First-principles data

PBEsol gives PbSiO3 (R32) a calculated E_g of 0.67 eV.

PBEsol gives β-cuprous mercuric iodide a CBM effective mass of 0.16 m0.